HSEsol run on Ru4Si3Ge3 (C222) finished: calculated band gap = 0.82 eV
DFT-r2SCAN run on Ni2RuCdC (P4/mmm), uniaxial strain ∥ [100]: +3% finished: lattice constant c = 3.954 Å, density = 9.363 g/cm³, mean distance to the nearest neighbour = 2.115 Å, shortest distance from Cd to its first shell of neighbours = 2.756 Å, longest distance from Cd to its first shell of neighbours = 2.814 Å, mean transverse strain = -0.816 %